Calculations on a single Ni-for-Nb substitution 0.7 Å under the terminating Si plane of NbSi2(10-12) with BEEF-vdW on rescaled rev-vdW-DF2 geometries (remark: the same calculation in rev-vdW-DF2 missed its lab check on pure metals) yield a substitution energy relative to bulk Nb and ferromagnetic bulk Ni of 0.70 eV and an E_seg (vs. equivalent site 4.1 Å deep, negative when this site is preferred) of -1.65 eV.

Calculations on the reaction Rh(acac)* → Rh* + acac* on Al/Rh-terminated RhAl(110) (acac: acetylacetonate) with optB88-vdW//rev-vdW-DF2 (remark: this method puts whole depositions too far uphill) yield a reaction energy at infinite separation of the adsorbed species of 0.30 eV.

Calculations on the band of the bend of NH bonded to Hf and Si (one mode per cell) at the reacting site after the step N-H* + HfCp(NMe2)3 → N-Hf(C5H5)(NMe2)2* + HNMe2 on β-phase Si3N4 (0001) surface with areal densities of 6.0 NH2/nm² and 6.0 NH/nm² (in-plane cell area of 1.5 nm²) with PBEsol (remark: such values missed their lab check in r2SCAN+rVV10; the product may have lower forms) yield a harmonic frequency of 1093 cm⁻¹.

With PBE0-D3(BJ), we obtain for gaseous SiH2F2 a d(Si-H), centre to ligand of 1.473 Å, a d(Si-F), centre to ligand of 1.586 Å, a partial charge on the central Si from IAO population analysis of 1.46 e and a QTAIM charge on the central Si of 3.05 e.

With DD-PBE0, we obtain for V_O defect in amorphous In-Ga-Zn oxide, In/Ga/Zn = 4/1/1 (avg. over sites) (remark: a learned potential made the glass; not checked against measurements) a smallest single-jump barrier for the vacancy to move, charge +2 of 0.59 eV.

With HSE06 on r2SCAN+rVV10 geometries, we obtain for anatase TiO2 with 4 Mg for Ti and 8 Ta for Ti in 12 formula units (lowest arrangement found, stress-free) (remark: the same calculation in r2SCAN+rVV10 missed its lab check; these methods wrongly put other TiO2 phases below rutile) a total energy referenced to the rutile polymorph of 23.1 meV per formula unit.

With CCSD(T)//PBE0-D3(BJ), we obtain for the gas-phase reaction ZnHPh → Zn + C6H6 (remark: not checked against measurements) a reaction enthalpy at 298 K of -20.9 kJ mol⁻¹.

With HSE06, we obtain for the complex formed by substitutional aluminum on the hafnium site and hydrogen in an interstitial position (Al_Hf–H_i) in monoclinic hafnium oxide in P2_1/c (ground-state structure at each charge state q) (remark: not checked against measurements) a (0/-2) charge transition level above the VBM at -1.5% hydrostatic volume change of 4.458 eV, a (0/-2) charge transition level above the VBM at +1.5% hydrostatic volume change of 4.434 eV, a CTL (0/-2) referenced to the valence band edge, -2% in-plane biaxial strain on (001) of 4.552 eV, a CTL (0/-2) referenced to the valence band edge, +2% in-plane biaxial strain on (001) of 4.373 eV, a (0/-2) charge transition level above the VBM at -1% strain under uniaxial stress along [100] of 4.482 eV and a (0/-2) charge transition level above the VBM at +1% strain under uniaxial stress along [100] of 4.397 eV.

With HSE06 + transition-state theory with a kT/h prefactor, we obtain for near-interfacial V_O in an amorphous Al2O3/In3GaZn2O8 bilayer, both layers amorphous (2.1 Å into the amorphous Al2O3 from interface 2, total charge +2, reaction: H in the O vacancy + H on a nearby anion → the vacancy + H2) (remark: one path at one site in one model; not checked against measurements) a common logarithm of the zero-point-corrected back-reaction rate in s⁻¹ at 125 °C of 3.2 and a common logarithm of the zero-point-corrected back-reaction rate in s⁻¹ at 400 °C of 7.4.

With RPBE//rev-vdW-DF2, we obtain for SiOH* dissociation to OH* + Si* at the Si-terminated Mo5Si3(110) surface (remark: not checked against measurements) a reaction energy at infinite separation of the adsorbed species of 0.47 eV.

Calculations on Br atom loss from gaseous MnBr(CO) to form Mn(CO) with PBE0-D3(BJ)//ωB97X-D3(BJ) (remark: not checked against measurements; a ligand is only loosely held, with no true bond) yield a dissociation energy at 0 K of 3.91 eV.

Calculations on a C atom (bonded to 3 H and C; 3.6 Å above the adsorbate-free surface's top heavy atom) of intact adsorbed AlEt3 on pristine NiSi(010) in the Pnma setting with b as the smallest lattice parameter (adsorbate coverage of 0.89 per nm²) with r2SCAN on r2SCAN+rVV10 geometries (remark: the thin slab distorts; the surface is metastable, as it has a lower form; at best metastable, as a reacted form is lower) yield a Bader atomic charge q(C) in the electronic ground state of 0.11 e, a QTAIM charge of C in the presence of the core hole, including the hole's charge of -1.06 e and a number of electrons gained by the adsorbate on core-hole formation from Bader analysis, which overestimates the charge transfer of 0.35.

Calculations on a single Ru adatom at a densely packed step edge of Ir(100) with transition-state theory on PBEsol with r2SCAN+rVV10's prefactor (remark: the same calculation in r2SCAN+rVV10 missed its lab check on barriers; functionals disagree on its spin; the prefactor is assumed, and may be tenfold off) yield a k_ex,down per path (T = 25 °C) of 3.7e-10 s⁻¹, a k_ex,down per path (T = 100 °C) of 9.4e-06 s⁻¹, a k_ex,down per path (T = 250 °C) of 0.99 s⁻¹ and a k_ex,down per path (T = 400 °C) of 600 s⁻¹.

With r²SCAN, we obtain for polar orthorhombic (Pca21) HfO2 with Al on 6.25% of the cation sites and Ta on 6.25% of the cation sites (stress-free, one quasi-random Hf28Al2Ta2O64 cell, uniform polarization reversal with oxygen crossing the cation planes, through Pbcm) (remark: not checked against measurements) a ferroelectric switching barrier of 172.5 meV per formula unit, a total energy change on polarization reversal with the dopant configuration frozen of 2.0 meV per formula unit and a ½ΔP on switching, c-axis component of 76.8 μC/cm2.

Calculations on P in place of one Ta atom 1.2 Å below the Si-terminated TaSi2(10-12) surface (P relaxes off the site) with BEEF-vdW on rescaled rev-vdW-DF2 geometries (remark: the same calculation in rev-vdW-DF2 missed its lab check on pure metals; metastable, as the impurity lies lower away from the site; reference state: metastable, as a structure with a displaced host atom lies lower) yield an E_seg (vs. equivalent site 4.2 Å deep, negative when this site is preferred) of -1.63 eV.

Calculations on WF6 on the bare (110) surface of rutile SnO2 (molecular adsorption, coverage 0.78 nm⁻²) with r2SCAN+rVV10 (remark: partly dissociated, with a bond stretched by over 18%) yield a net atoms-in-molecules (Bader) charge on the adsorbate of -0.24 e and an adsorption-induced change in vacuum level, ΔE_vac of 0.49 eV.